AM05 predicts that tetragonal Mg$_3$ZnSe$_4$ (No. 121) has a directionally averaged hole effective mass (harmonic mean) of 0.436 m₀. DFT (LDA) gives a nanosheet of orthorhombic HRhS$_2$ (No. 31) (1-layer slab) (remark: doubtful) a directionally averaged hole effective mass (harmonic mean) of 0.472 m₀.